Simulation summary

Cu6Se8SnW [F-43m, no. 216] | r2SCAN | EFG Vzz (Cu): 5.96 ×10²¹ V/m² | asymmetry parameter η of the Cu EFG tensor: 0.75 | size of the Cu NMR quadrupolar coupling CQ: 31.7 MHz | highest Cu NQR frequency: 17.3 MHz | EFG Vzz (Sn): 0.00 ×10²¹ V/m² | EFG Vzz (W): 0.00 ×10²¹ V/m²